With DFT-HSE06, we obtain for Mg7In [Fm-3m] (remark: doubtful: differences from other cells or methods may come from unequal k-meshes, smearings or other settings) a N(E) within ~0.2 eV of E_F of 0.381 states/eV per atom. With DFT-r2SCAN, we obtain for Y2NBi [P4/nmm] (under biaxial strain of +2% in the (110) plane, other dimensions fixed) a N(E) within ~0.2 eV of E_F of 0.065 states/eV per atom, a strain energy of 10.61 meV atom⁻¹ and a direction-averaged in-plane stress σ_ip (positive for tension) of 3.432 GPa. With WC, we obtain for WAl3 [Pm-3m] (cell parameters taken from TiAl3) a N(E) within ~0.2 eV of E_F of 0.784 states/eV per atom and an average Fermi velocity of 4.067 10⁵ m/s. Calculations on Zr2SSe2Te [P3m1] with r2SCAN+rVV10 yield a N(E) within ~0.2 eV of E_F of 0.147 states/eV per atom. Calculations on CaNiC [P4_2/mmc] (cell parameters taken from CaNiN) with SOGGA yield a N(E) within ~0.2 eV of E_F of 0.410 states/eV per atom and a maximum spin magnetic moment on a single atom of 0.000 Bohr magnetons. Calculations on BaYSb [P4/nmm] with DFT-HSE06 yield a N(E) within ~0.2 eV of E_F of 0.449 states/eV per atom. With DFT-HSE06, we obtain for InB4N3P2 [Cm] a N(E) within ~0.2 eV of E_F of 0.102 states/eV per atom. With DFT-PBEsol, we obtain for Nb4Mo3Pt [Pmmm] (+4.5% biaxial strain in the (001) plane) a N(E) within ~0.2 eV of E_F of 0.723 states/eV per atom, a strain energy of 60.89 meV atom⁻¹ and a direction-averaged in-plane stress σ_ip (positive for tension) of 12.40 GPa.